Simulation summary

*IrF₆ → *IrF₅ + *F on Ir(211) predosed with silicon to 3.7 atoms nm⁻², 1.09 nm² cell | rev-vdW-DF2 (remark: further bonds break past the saddle) | Ir-F distance in the transition state (breaking bond) 2.44 Å | magnitude of the transition state's imaginary frequency (rigid slab) 48 cm-1 | net Bader charge on the adsorbate in the transition state -2.12 e | zero-point correction to the forward barrier -0.01 eV